r²SCAN+U run on Ba5Mn3O12Cl (P63/m) finished: in-plane (ab) hole effective mass = 19 m_0, hole effective mass along the c axis = 4.4 m_0